Cu$_{2}$CN$_{2}$ [I4/mmm], (100)-plane biaxial strain: -1.5% by WC => cell volume per atom 11.9 A^3/atom
La3Al3N2O6 [Cm], +2.4% uniaxial strain along [001] by PBEsol (remark: doubtful) => m$_{h}$* (harmonic average over directions) 3.871 m_e